Calculated properties

LDA gives Al4PtRh3 (Pmmm) an average DOS within approximately ±0.2 eV of the Fermi level of 0.264 states/eV per atom. PBEsol+D3(BJ) gives Al2Mg2Se5 (P-3m1) a ΔH_f of -0.99 eV per atom. GGA-PBEsol gives In5AlP4Bi2 (P3m1) a bulk elastic modulus of 53 GPa. GGA-PBEsol gives MgScY2 (P4mm) a bulk resistivity × MFP, directional mean of 14.80 10⁻¹⁶ Ω m², a (ρλ)_ab of 15.70 10⁻¹⁶ Ω m², a c-axis resistivity scaling figure of merit (ρ_0λ) of 13.28 10⁻¹⁶ Ω m², a Poisson's ratio (Voigt–Reuss–Hill average) of 0.315, a speed of sound (longitudinal, polycrystalline) of 4.256 km/s and a transverse sound velocity v_t of the polycrystalline aggregate of 2.213 km/s. LDA gives AuCs5O2Se (P4/mmm) a bulk elastic modulus of 26 GPa. r²SCAN gives Ga2Al3O8 (C2/m) (+1% biaxial strain in the (010) plane) a largest Al–ligand distance in the first coordination shell of 1.957 Å and an ε_⊥ (normal to the (010) plane) of -0.605 %. r²SCAN predicts that HfSn2SiO8 (C2/m) has a D_calc of 7.197 g/cm^3, an average nearest-neighbour interatomic distance of 1.902 Å, a lattice parameter a of 9.122 Å, a b lattice parameter of 6.186 Å, a c of 4.678 Å and a conventional unit cell angle β of 90.51 °. SevenNet-l3i5 (machine-learned potential) gives ZnAg2Br4 (I-4) a volume of 31.9 Å³/atom. HSE gives CeNaS2 (R-3m) a volume of 25.0 Å³/atom. GGA-PBEsol predicts that LiHTe (Ama2) (remark: doubtful: two programs disagree under PBEsol) has a conduction-band effective mass of 0.87 m0. r²SCAN gives strontium peroxide (SrO2) (Cmcm) (+1.5% [001] uniaxial strain) a static dielectric constant κ of 6.7. GGA-PBEsol predicts that ordered HgS0.375Se0.625 (R3m) has a ΔH_f of -0.20 eV per atom.